{"formula": "Zr₂TiC₃", "sg": "No. 139", "xc": "SG4", "density of states within about 0.4 eV of the Fermi level [states/eV per atom]": 0.157}
{"formula": "LaZrCo₁₀", "sg": "No. 47", "xc": "v2-sregTM", "density of states within about 0.4 eV of the Fermi level [states/eV per atom]": 1.106, "spin polarisation near the Fermi level [%]": -66.33, "largest spin moment on one atom [μB]": 1.562}
{"formula": "Ta₃V₂CN₄", "sg": "No. 187", "case": "neutral v_{C} center, 40-atom supercell", "xc": "HSE06", "density of states within about 0.4 eV of the Fermi level [states/eV per atom]": 0.226}
{"formula": "Ba₂MgZn₃Ga₄", "sg": "No. 21", "xc": "r2SCAN", "density of states within about 0.4 eV of the Fermi level [states/eV per atom]": 0.486}
{"formula": "Co₅Ge₃", "sg": "No. 193", "case": "Pb_{Ge} center, site fraction 1/12", "xc": "HSE06", "remark": "doubtful: the run may have ended in a false, metastable or unconverged electronic or spin state", "density of states within about 0.4 eV of the Fermi level [states/eV per atom]": 0.160, "spin polarisation near the Fermi level [%]": 27.00, "net spin moment of the cell [μB]": 26.01, "largest spin moment on one atom [μB]": 1.775}
{"formula": "Hf₄Zr₃C₂N₅", "sg": "No. 107", "xc": "BEEF-vdW", "density of states within about 0.4 eV of the Fermi level [states/eV per atom]": 0.275}
{"formula": "MgZr₃N", "sg": "No. 47", "case": "O_{N} center, site fraction 1/6", "xc": "MS0", "density of states within about 0.4 eV of the Fermi level [states/eV per atom]": 0.584}
{"formula": "Sr₃IrN₃", "sg": "No. 176", "xc": "TM", "density of states within about 0.4 eV of the Fermi level [states/eV per atom]": 0.635}